Calculated properties

Nb3P6TeO24 in R3 by r2SCAN shifted to the HSE06 gap → calculated absorption threshold measured from the band-gap energy 0.01 eV, direct absorption onset at α = 10 μm⁻¹ 1.14 eV, α at 589 nm (direct transitions only) 0.00 per μm, theoretical maximum power conversion efficiency of a 0.5 μm thick solar cell from direct absorption 18.9 %
C13H14FNO2S2Si in P-1 by r2SCAN+rVV10 → nearest-neighbour bond length d(Si–C) 1.85 angstrom
Sn2Ga2Au7Ca in Cmmm by r2SCAN → spectral extent of optical hyperbolicity 0.00 eV, interband ε_2 averaged over 800–2500 nm 65
Ni2PbTl3F9 in P-3m1 by r2SCAN+U → energy separation to the next valence band of the same spin 0.06 eV
TiInCoTe3 in P21/m by r2SCAN+rVV10 → formation enthalpy -0.44 eV/atom
PuTeO5 in Pbcm by r2SCAN+rVV10 → magnetization 0.22 T
Sc2InN in Cmcm by r2SCAN → interband ε_2 averaged over 800–2500 nm 17
Al2Ir3Ti3 in R3m by r2SCAN → formation enthalpy -0.96 eV/atom
PdEu2H4 in Pnma by r2SCAN → stiffness coefficient c11 103 GPa, stiffness coefficient c12 30.9 GPa, stiffness coefficient c13 34.0 GPa, stiffness coefficient c22 99.2 GPa, stiffness coefficient c23 31.5 GPa, stiffness coefficient c33 98.2 GPa
NbBaCsO4 in P21/m by r2SCAN+rVV10 → electron effective mass m_n* (density of states) 0.58 m_e, conduction-band effective DOS at room temperature 1.1e+19 cm^-3, energy difference between the first and second conduction bands 0.43 eV, valence-band hole effective mass 17 m_e, m*_DOS,h 15 m_e, 300 K effective density of valence-band states N_V 1.5e+21 cm^-3
AgYBaSe3 in Cmcm by r2SCAN+rVV10 → bulk modulus divided by modulus of rigidity 1.89, speed of sound (longitudinal) 3.82 km/s, transverse wave speed c_T 2.13 km/s, average sound velocity 2.37 km/s, Debye temperature 236 K, κ_min 0.50 W/m·K
CuBaSb in P-6m2 by r2SCAN+rVV10 → stiffness coefficient c11 109 GPa, stiffness coefficient c12 36.6 GPa, stiffness coefficient c13 22.8 GPa, stiffness coefficient c33 85.1 GPa, stiffness coefficient c44 28.4 GPa
MoRb2OCl5 in I4mm by r2SCAN+U+rVV10 → convex hull distance ΔE_hull 0.0 meV/atom, density ρ 3.25 g/cm³
WCaRa2O6 in Fm-3m by r2SCAN → electron effective mass m_n* (density of states) 2.0 m_e, conduction-band effective DOS at room temperature 7.1e+19 cm^-3, energy difference between the first and second conduction bands 0.96 eV, valence-band hole effective mass 2.8 m_e, m*_DOS,h 11 m_e, 300 K effective density of valence-band states N_V 9.8e+20 cm^-3
InAg2Ba in R-3m by r2SCAN → Fermi-level density of states 0.50 per eV per atom
CeCa2NaO4 in I4/mmm by r2SCAN+U → nearest-neighbour bond length d(Ce–O) 2.37 angstrom, nearest-neighbour bond length d(Ca–O) 2.41 angstrom, nearest-neighbour bond length d(Na–O) 2.41 angstrom